First-principles data

V5WAl2 in Pbam was studied in DFT-r2SCAN, where its net μ_spin (SOC) equals 0.71 μB per formula unit. Within r2SCAN+rVV10, V3O2Te4 in C2/m is found to have a net μ_spin (SOC) of 5.64 μB per formula unit. V4SnC2As in P-6m2 was studied in DFT-r2SCAN, where its net μ_spin (SOC) equals 1.01 μB per formula unit. Co21Sn2B6 in Fm-3m was studied in DFT-r2SCAN, where its net μ_spin (SOC) equals 25.61 μB per formula unit.